According to rev-vdW-DF2, Rb₂AgRhF₆ [#225] has an E_form of -2.08 eV per atom.